Simulation summary

Within GGA-PBEsol, intermetallic MnGa (space group No. 198) is found to have an atomic volume of 13.0 Å³/atom. In the lab, La2Hf2O7 (amorphous) shows an optical gap of 5.18 eV (film, indirect, as-grown, transmittance Tauc plot). Within evGW0@r2SCAN, La<sub>2</sub>Hf<sub>2</sub>O<sub>7</sub> (lanthanum hafnium oxide) (space group No. 12) is found to have a calculated E<sub>gap</sub> of 5.92 eV. Within r²SCAN, MgCd<sub>2</sub>As<sub>2</sub> (magnesium cadmium arsenide) (space group No. 164) is found to have a cell parameter a of 4.300 Å, a c-axis length of 6.961 Å, a density of 5.943 g/cm3 and an average nearest-neighbour interatomic distance of 2.747 Å. Within SG4, K<sub>3</sub>SeO<sub>4</sub>H (space group No. 215) (remark: without LO-TO splitting) is found to have a highest Γ-point phonon frequency of 822 1/cm. Within r²SCAN, intermetallic MgCa<sub>2</sub>Pt<sub>2</sub> (space group No. 71) is found to have a ρ(300 K) of 9.5 μΩ cm. RbNaZrF<sub>6</sub> (rubidium sodium zirconium fluoride) (space group No. 149) was studied in HSE, where its calculated E<sub>gap</sub> equals 9.32 eV. Hg<sub>6</sub>S<sub>5</sub>Se (space group No. 157) was studied in Stillinger-Weber (force field), where its bulk modulus B equals 65 GPa. Within GGA-PBEsol, LaY2O4I (space group P4/mmm) is found to have a bulk modulus B of 64 GPa.